Calculated properties

monoclinic ZrO2, Si_Zr–C_O center, charge +1, spin 1/2, on the O site with 4 Zr at a mean 2.21 Å, about C1 symmetry, nucleus: Zr with 7 O at 2.02 to 2.41 Å, 3.39 Å from the atom with the most spin by r²SCAN on HSE06 geometries (remark: this charge is never the stable one; the isotropic part lacks core polarization; in a test radical the isotropic part was over 25% off the all-electron value) => axial ⁹¹Zr hyperfine coupling b (A∥ = a + 2b) -1.70 MHz